Task: estimate the MACE-MPA-0+D3(BJ) (machine-learned potential) result for trigonal BaZrAs2O8 in P-3.
Answer: elastic constant C44 26.34 GPa, Poisson's ratio (Hill average) 0.252, longitudinal speed of sound in a polycrystal 3.810 km/s, transverse speed of sound in a polycrystal 2.194 km/s and elastic Debye temperature 289.4 K

Q: What does PET-MAD-S 1.6 (machine-learned potential) give for Rb2GaF5 in P4/mmm?
A: The elastic constant C44 is 14.55 GPa, the Poisson's ratio (Hill average) is 0.253, the longitudinal speed of sound in a polycrystal is 3.746 km/s, the transverse speed of sound in a polycrystal is 2.154 km/s and the elastic Debye temperature is 268.8 K.

Q: What does DFT-r2SCAN give for BaPdP in P63/mmc?
A: The elastic constant C44 is 29.66 GPa, the Poisson's ratio (Hill average) is 0.319, the longitudinal speed of sound in a polycrystal is 4.256 km/s, the transverse speed of sound in a polycrystal is 2.195 km/s and the elastic Debye temperature is 252.3 K.

Task: estimate the PET-OMat-S (machine-learned potential) result for Y3Pd2Cu in P4/mmm.
Answer: elastic constant C44 30.05 GPa, Poisson's ratio (Hill average) 0.344, longitudinal speed of sound in a polycrystal 4.071 km/s, transverse speed of sound in a polycrystal 1.988 km/s and elastic Debye temperature 239.1 K